Calculated properties

1. bare Mo(110), (dimethylamino)dimethyl(3,3,3-trifluoropropyl)silane adsorbed, 1.12 nm² cell: r²SCAN+rVV10 minimum N(molecule)–Mo(surface) distance 2.45 angstrom, maximum relative elongation of the molecule's Si–N bonds on adsorption 5 %, net Bader charge on the adsorbed molecule -0.18 e